Simulation summary

crystal & symmetry & system & method & remark & result \\
\hline
monoclinic tungsten nitride (W2N3) & Cm, #8 & neutral interstitial W, 30 atoms per supercell & r²SCAN & doubtful: the average over energy may be far from the value at the Fermi level itself, and can even change the other way & density of electronic states g(E) within roughly 0.4 eV on either side of the Fermi level 0.191 states/eV per atom \\
monoclinic calcium lanthanum iron oxide (CaLa3Fe4O12) & Pm, #6 & neutral La antisite on the Fe site (site 2 of 2), 40 atoms per supercell & r²SCAN & - & density of electronic states g(E) within roughly 0.4 eV on either side of the Fermi level 0.153 states/eV per atom; spin polarization around the Fermi energy 11.81 %; net magnetic moment of the simulation cell (spin only) 30.89 μB; maximum local spin moment 3.887 μB \\
RbO8 & P4/mmm & neutral Li interstitial, 36-atom cell & r²SCAN & - & density of electronic states g(E) within roughly 0.4 eV on either side of the Fermi level 0.472 states/eV per atom \\
ScAl2Si & P4/mmm & - & optPBE-vdW & - & density of electronic states g(E) within roughly 0.4 eV on either side of the Fermi level 0.405 states/eV per atom \\
cubic Rh-Pd-Ni-Al compound RhPdNiAl & F-43m, #216 & neutral Pd antisite on the Al site, 32 atoms per supercell & GGA-PBEsol & - & density of electronic states g(E) within roughly 0.4 eV on either side of the Fermi level 1.206 states/eV per atom; spin polarization around the Fermi energy -45.75 %; maximum local spin moment 0.703 μB \\
hexagonal niobium telluride (Nb3Te4) & P6_3/m, #176 & Sc-on-Nb substitution, x_Sc = 16.7% & r2SCAN+SOC & - & density of electronic states g(E) within roughly 0.4 eV on either side of the Fermi level 0.441 states/eV per atom \\
monoclinic Sc-Mo-Cr-Co compound Sc2Mo2Cr7Co & P2_1, #4 & intermediate pair configuration & AM05 & - & density of electronic states g(E) within roughly 0.4 eV on either side of the Fermi level 1.077 states/eV per atom \\
orthorhombic Sc-Hf-Zr compound ScHfZr6 & Amm2, #38 & neutral Hf vacancy, 32 atoms per supercell & HSE & - & density of electronic states g(E) within roughly 0.4 eV on either side of the Fermi level 0.705 states/eV per atom \\
Fe5Al8 & I-43m & Pb substituting for Al (11-fold site), 1 in 16 & HSE & - & density of electronic states g(E) within roughly 0.4 eV on either side of the Fermi level 0.288 states/eV per atom; spin polarization around the Fermi energy -4.91 %; net magnetic moment of the simulation cell (spin only) 24.56 μB; maximum local spin moment 3.073 μB \\
trigonal Co-Ni-Cu compound CoNiCu2 & P3m1, #156 & - & HSE & doubtful: the cells may be in different spin or electronic states, so their differences needn't come from the stated change & density of electronic states g(E) within roughly 0.4 eV on either side of the Fermi level 0.398 states/eV per atom; spin polarization around the Fermi energy -42.36 %; maximum local spin moment 2.131 μB \\
Nb2AlC MAX phase & P6_3/mmc, #194 & Pd-on-Nb substitution, 1-in-16 replacement & HSE12+SOC & - & density of electronic states g(E) within roughly 0.4 eV on either side of the Fermi level 0.284 states/eV per atom \\
tetragonal Ti-V-Sn compound TiV5Sn2 & P-4m2, #115 & - & rMS-RPBEl & - & density of electronic states g(E) within roughly 0.4 eV on either side of the Fermi level 1.333 states/eV per atom \\
Ba6Mg7 & R-3m & neutral Mg vacancy (6-fold site), 26-atom cell & GGA-PBEsol & - & density of electronic states g(E) within roughly 0.4 eV on either side of the Fermi level 1.115 states/eV per atom \\
orthorhombic Y4BSe3 & Cmmm, #65 & - & HSE & - & density of electronic states g(E) within roughly 0.4 eV on either side of the Fermi level 0.227 states/eV per atom; shear modulus (VRH average) 55.58 GPa; isotropic Young's modulus in the Voigt–Reuss–Hill (VRH) scheme 135.5 GPa; Hill-averaged Poisson ratio 0.219; aggregate compressional wave velocity V_P 5.312 km s⁻¹; transverse sound velocity v_t of the polycrystalline aggregate 3.187 km s⁻¹ \\
V & Im-3m & Co substituting for V, 12.5% Co & GGA-PBEsol & - & density of electronic states g(E) within roughly 0.4 eV on either side of the Fermi level 1.300 states/eV per atom \\
monoclinic iridium silicide (Ir4Si5) & P2_1/m, #11 & Cd-on-Ir substitution (next to 3 Ir and 7 Si), 1-in-16 replacement & r²SCAN & - & density of electronic states g(E) within roughly 0.4 eV on either side of the Fermi level 0.154 states/eV per atom \\